{"compound": "Pb₂ZrBaO₆", "space_group": "P4mm", "method": "SevenNet-l3i5 (machine-learned potential)", "remark": "doubtful: it relaxed to a cell whose proportions differ from the given one's by over 8%", "formation energy [eV atom⁻¹]": -2.04}
{"compound": "AuPt₂Hf", "space_group": "P4/mmm", "method": "GAM", "formation energy [eV atom⁻¹]": -0.53}
{"compound": "Hg3Zn5S8", "space_group": "P3m1", "method": "r2SCAN+D3(BJ)+SOC", "remark": "doubtful: it includes the strain energy of another functional's geometry", "formation energy [eV atom⁻¹]": -0.72}
{"compound": "Zr₃Te₅Se", "space_group": "R3", "method": "r2SCAN+SOC", "remark": "doubtful: it includes the strain energy of another functional's geometry", "formation energy [eV atom⁻¹]": -1.14}
{"compound": "AgTiSc", "space_group": "P4/nmm", "method": "BEEF-vdW", "formation energy [eV atom⁻¹]": -0.05}
{"compound": "KHI₂", "space_group": "I4/mcm", "method": "PBEsol+D3(BJ)", "formation energy [eV atom⁻¹]": -1.09}
{"compound": "WCaS₄", "space_group": "I4₁/a", "method": "PBEsol", "formation energy [eV atom⁻¹]": -0.90}
{"compound": "HgInAt4", "space_group": "I-4", "method": "PET-MAD-S 1.6 (machine-learned potential)", "remark": "doubtful: it relaxed to a cell whose proportions differ from the given one's by over 8%", "formation energy [eV atom⁻¹]": -0.43}
{"compound": "K₆OTe₂", "space_group": "Fm3̄m", "method": "r2SCAN+D3(BJ)-ATM", "formation energy [eV atom⁻¹]": -1.23}
{"compound": "Al2Si", "space_group": "P4/nmm", "method": "vdW-DF3-opt1", "formation energy [eV atom⁻¹]": 0.13}
{"compound": "Ga₂CuAuO₄", "space_group": "P6̄m2", "method": "PBEsol", "formation energy [eV atom⁻¹]": -1.33}
{"compound": "Cd₃Zn₂MgSe₃Te₃", "space_group": "Cm", "method": "PET-MAD-S 1.6 (machine-learned potential)", "formation energy [eV atom⁻¹]": -0.74}
{"compound": "Ir₇Fe", "space_group": "Fm3̄m", "method": "SevenNet-l3i5 (machine-learned potential)", "remark": "not the ground state", "formation energy [eV atom⁻¹]": -0.03}
{"compound": "Al₂IrRu₃Ta₂", "space_group": "P4mm", "method": "MACE-MPA-0 (machine-learned potential)", "formation energy [eV atom⁻¹]": -0.67}
{"compound": "CuRhIrSi", "space_group": "F4̄3m", "method": "r2SCAN+SOC", "formation energy [eV atom⁻¹]": -0.46}
{"compound": "Rh₃Ru", "space_group": "Pmmm", "method": "rSCAN", "remark": "doubtful: it includes the strain energy of another functional's geometry", "formation energy [eV atom⁻¹]": 0.01}
{"compound": "Al₂GaLuO₆", "space_group": "R3m", "method": "PBEsol", "formation energy [eV atom⁻¹]": -2.78}
{"compound": "AlCu₂Ti", "space_group": "Fm3̄m", "method": "PET-OMat-S (machine-learned potential)", "formation energy [eV atom⁻¹]": -0.31}
{"compound": "Ni₇Ir", "space_group": "Fm3̄m", "method": "PBEsol", "formation energy [eV atom⁻¹]": 0.02}
{"compound": "AlAs", "space_group": "P4₂/mnm", "observed": "AlAs (cubic, F-43m): formation enthalpy = -116.3 kJ/mol (298 K)", "method": "HSE06", "remark": "doubtful: it includes the strain energy of another functional's geometry", "formation energy [eV atom⁻¹]": -0.57}
{"compound": "ordered Hf₀.₂₅Ti₀.₇₅P", "space_group": "Pm3̄m", "method": "r2SCAN", "formation energy [eV atom⁻¹]": -1.24}
{"compound": "Bi₃Zn₂Ba₄P", "space_group": "Cm", "method": "HSE06", "formation energy [eV atom⁻¹]": -0.92}
{"compound": "RuOsMg₂O₈", "space_group": "P2", "method": "optB86b-vdW", "remark": "doubtful: it includes the strain energy of another functional's geometry", "formation energy [eV atom⁻¹]": -1.70}
{"compound": "TaV₂TiC₄", "space_group": "R3m", "method": "PBEsol", "formation energy [eV atom⁻¹]": -0.66}